DFT results

According to GW (G₀W₀@r²SCAN), Li$_4$O(OH)$_2$ (I4/mmm, #139) has a calculated band gap of 7.48 eV.

According to HSE, MgAl4As4Te (Cmc21) has a calculated band gap of 2.26 eV.

According to HSE, Gd$_{13}$Sc$_3$O$_{24}$ (R$\bar{3}$, #148) has a calculated band gap of 5.22 eV.

At the r²SCANh level, La$_8$Ga$_{16}$O$_{35}$Se (C2, #5) shows a calculated band gap of 3.91 eV.

Measurements on CuNbO3 (C2/m) find a band gap of 2.0 eV (approximate value). At the HSE level, CuNbO$_3$ (C2/m, #12) shows a calculated band gap of 2.21 eV.

According to r²SCAN, Fe$_5$Ge (P$\bar{3}$m1, #164) has a calculated band gap of 0.00 eV.

According to r²SCAN, ZnGa$_2$SiN$_4$ (Pmn2$_1$, #31) has a calculated band gap of 3.21 eV.

According to r²SCAN, FeNiSi$_2$ (P2$_1$, #4) has a calculated band gap of 0.00 eV.